Sn2STe2Se (No. 10)
functional: LAK
computed Eg: 0.0 eV